Calculated properties

1. subsurface interstitial B under the Al/Ni-terminated NiAl(110) surface, 1.4 B atoms/nm², most stable site 2.15 to 4.3 Å deep: BEEF-vdW on rescaled rev-vdW-DF2 geometries (remark: the same calculation in rev-vdW-DF2 missed its lab check on pure metals; a whole plane shifted sideways, so it may depend on the slab's size) boron absorption energy (gas reference: BH₃ minus 3/2 H₂, negative for exothermic uptake) 1.49 eV, energy relative to adsorbed B 1.56 eV